Simulation summary

Ba3OsN3 in P63/m / r2SCAN meta-GGA / electron mass (in the ab plane): 4.3 m_e / electron mass (along c): 0.67 m_e
trigonal K1 O6 Ta1 Te1 in No. 163 / r2SCAN meta-GGA / electron mass (in the ab plane): 0.53 m_e
monoclinic C₄₈H₂₆S₂ in No. 5 / r2SCAN+rVV10 / electron mass (along [101]): 2.1 m_e / electron mass (along b): 40 m_e
monoclinic Ba3 Ca1 N6 Pa2 in No. 12 / r2SCAN meta-GGA / electron mass (along b): 0.33 m_e / electron mass (at 2° from c): 0.40 m_e / electron mass (at 2° from the normal to the bc plane): 1.4 m_e
wurtz-kesterite Ag₂ZnSiS₄ / r2SCAN meta-GGA / electron mass (at 8° from a): 0.21 m_e / electron mass (at 8° from the normal to the ab plane): 0.24 m_e / electron mass (along b): 0.26 m_e
ZnTiAs2O6 in Cm / r2SCAN meta-GGA / electron mass (at 21° from [101]): 1.8 m_e / electron mass (at 7° from [10−1]): 3.9 m_e / electron mass (along b): 7.5 m_e
tetragonal Cr2 F11 Fr1 Ra2 in No. 139 / r2SCAN+U / electron mass (in the ab plane): 9.9 m_e / electron mass (along c): 3.2 m_e
triclinic Cr1 Mn5 O24 P6 in No. 1 / r2SCAN+U / electron mass (at 4° from [1−10]): 0.75 m_e / electron mass (at 4° from [110]): 0.91 m_e
triclinic C₁₃H₂₀BNO₂ in No. 2 / r2SCAN+rVV10 / electron mass (at 3° from c): 1.5 m_e / electron mass (at 5° from the normal to the ac plane): 19 m_e / electron mass (at 10° from a): 35 m_e
trigonal O2 S1 Tm2 in No. 164 / r2SCAN meta-GGA / electron mass (in the ab plane): 0.62 m_e / electron mass (along c): 0.81 m_e
monoclinic K1 Nb1 S3 in No. 11 / r2SCAN+rVV10 / electron mass (along b): 0.22 m_e / electron mass (at 13° from c): 3.9 m_e / electron mass (at 13° from the normal to the bc plane): 5.9 m_e
C18H20Ag2N8 in P-1 / r2SCAN+rVV10 / electron mass (at 13° from the normal to the bc plane): 2.0 m_e / electron mass (at 12° from b): 4.5 m_e